At the PBEsol level, a Sc atom occupying a Hf lattice site (Sc_{Hf}) (site 2 of 2) in Hf2Ta3VC6 [P3m1] (substituted fraction x = 1/8) shows a ΔE_sub of 0.3 eV.